r2SCAN+SOC gives the (101) surface plane of RbAu4In2 in I4/mcm (slab thickness = 9.1 Å) a mean density of states in a window of roughly ±0.2 eV centred on E_F of 0.356 states/eV per atom.

DFT-r2SCAN gives the (10-11) surface plane of PtCu4 in R-3m (slab thickness = 6.8 Å) (remark: doubtful: the k-mesh, or the interpolation on it, may be too coarse) a mean density of states in a window of roughly ±0.2 eV centred on E_F of 0.380 states/eV per atom.